We ran PET-OMat-S (machine-learned potential) on Co3Ge2SiZr3 (P-6) and found that its C44 is 110.3 GPa, its Hill-averaged Poisson ratio is 0.299, its aggregate compressional wave velocity V_P is 5.805 km s⁻¹, its shear sound speed (polycrystalline) is 3.108 km s⁻¹ and its Debye temperature from elastic wave velocities is 415.9 K.